| formula | symmetry | case | theory | result |
|---|---|---|---|---|
| Y3CaO2N2 | P3m1 | - | r²SCAN, from the optical spectrum | Drude plasma frequency 1.80 eV |
| Pd6Ca2P | Fm-3m | - | DFT (PBEsol) | magnetic moment per atom 0.00 μB/atom |
| GaAlTe2 | P63mc | - | r²SCAN+rVV10 | bulk modulus K 26 GPa |
| Cs2Hg3SiTe6 | C2/c | - | DFT (r2SCAN) | bulk modulus K 19 GPa |
| TaInBr3 | R-3 | - | DFT (r2SCAN) | magnetic moment per atom 0.00 μB/atom |
| W6HgO18 | P6 | - | DFT (r2SCAN) | shear modulus μ 51 GPa; tensile modulus 135 GPa |
| molybdenum tetraboride (MoB4) | P63/mmc | (20-21) surface | DFT (r2SCAN) | γ_surf 2.93 J/m² |
| Al2BiSb | I-42d | (211) surface | r²SCAN+rVV10 | γ_surf 0.73 J/m² |